## β-Mn2V2O7 (C2/m), (110) surface
r2SCAN+U results
adsorption energy of H on an anion: -0.26 eV

## Ba4Mo3O10 (I4/mmm), (001) surface
r2SCAN+U results
adsorption energy of H on an anion: 0.15 eV

## ferropseudobrookite (FeTi2O5), (110)-oriented surface
r2SCAN+U results
adsorption energy of H on an anion: 0.21 eV

## MgTeO4 (P2/c), (010)-oriented surface
DFT (r2SCAN) results
adsorption energy of H on an anion: -0.31 eV

## Li3NiMn3O8 (P-1), (01-1) surface
r2SCAN+U results
adsorption energy of H on an anion: -0.71 eV

## CaFe3Ti4O12 (Im-3), (110) surface
r2SCAN+U results
adsorption energy of H on an anion: 0.02 eV

## Li4Ti2V3O10 (P-1), (121)-oriented surface, on: anion
r2SCAN+U results
adsorption energy of H on an anion: -0.12 eV

## SrV4O9 (P4/n), (001) surface
r2SCAN+U results
adsorption energy of H on an anion: 0.09 eV

## O'3-NaNiO2 (C2/m), (001) surface, on: anion
r2SCAN+U results
adsorption energy of H on an anion: -1.27 eV

## NaV3O8 (P21/m), (10-1) surface
r2SCAN+U results
adsorption energy of H on an anion: -0.81 eV

## Ni2Mo3O8 (P63mc), (11-20)-oriented surface
r2SCAN+U results
adsorption energy of H on an anion: -0.78 eV

## ZrV3O9 (Cc), (010)-oriented surface
r2SCAN+U results
adsorption energy of H on an anion: -0.65 eV

## 2H-AgFeO2 (P63/mmc), (10-10)-oriented surface
r2SCAN+U results
adsorption energy of H on an anion: -0.57 eV

## Ra4ZrRu3O12 (R-3m), (01-12)-oriented surface
DFT (r2SCAN) results
adsorption energy of H on an anion: -0.69 eV

## Ba2Ru7O18 (P-1), (010)-oriented surface
DFT (r2SCAN) results
adsorption energy of H on an anion: -1.36 eV

## Mn2FeSbO6 (P21/c), (11-3) surface
r2SCAN+U results
adsorption energy of H on an anion: -1.25 eV

## La4MgMo2O12 (P-1), (-112) surface
r2SCAN+U results
adsorption energy of H on an anion: -0.76 eV

## Mg2CoTa2O8 (C2/c), (100)-oriented surface
r2SCAN+U results
adsorption energy of H on an anion: 0.07 eV

## Ba3V2O8 (R-3m), (0001)-oriented surface
r2SCAN+U results
adsorption energy of H on an anion: 0.89 eV

## CdThMo3O12 (P63/m), (10-10)-oriented surface
DFT (r2SCAN) results
adsorption energy of H on an anion: 0.20 eV

## Ba2NiWO6 (Fm-3m), (100) surface, on: anion
r2SCAN+U results
adsorption energy of H on an anion: 0.03 eV

## CrSnAsO6 (P42nm), (100)-oriented surface
r2SCAN+U results
adsorption energy of H on an anion: -0.52 eV

## ilmenite-type MnSnO3 (R-3), (01-12) surface, on: anion
r2SCAN+U results
adsorption energy of H on an anion: -0.59 eV

## Mg4VO5 (R-3m), (10-110) surface, on: anion
DFT (r2SCAN) results
adsorption energy of H on an anion: 1.64 eV